Simulation summary

Compound  Symmetry  Functional  DOS(E_F) [per eV per atom]
ZnMg2  #189  DFT (r2SCAN)  0.28
Mg2PtZn3  R-3m  DFT (r2SCAN)  0.27
Mn5La12C15  #189  DFT (r2SCAN)  0.20
RuY2Ge  #11  DFT (r2SCAN)  0.46
Pt9Sc5Ge7  #174  DFT (r2SCAN)  0.19
Sn2ZnCuAs4  #82  r²SCAN+rVV10  0.33
SnZn3Ni4  #139  DFT (r2SCAN)  0.58
SnAlBa2Te5  #36  r²SCAN+rVV10  0.35
Pd2LaSr  #11  DFT (r2SCAN)  0.61
AuNi6La12  #204  DFT (r2SCAN)  0.82
SnPd3Sc4  #166  DFT (r2SCAN)  0.65
GaTiMn2  #123  DFT (r2SCAN)  0.41